Compound  System  Method  Remark  Ta–O distance, CN(Ta) = 6 [Å]  Shortest tantalum–fluorine distance for 6-coordinate tantalum [Å]  Longest Ta-F distance for 6-coordinate Ta [Å]  Shortest tantalum–chlorine distance for 6-coordinate tantalum [Å]  Longest Ta-Cl distance for 6-coordinate Ta [Å]
an NbOI2-type monolayer of TaOFCl (F above, Cl below)  relaxed from a polar start  r²SCAN+rVV10  not checked against measurements; it has no polar well  1.91  2.10  2.14  2.40  2.47